MgPtNiIn [F-43m]; PBEsol+SOC; DOS within ~0.2 eV of EF: 0.517 states/eV per atom; ⟨vF⟩: 6.476 10⁵ m/s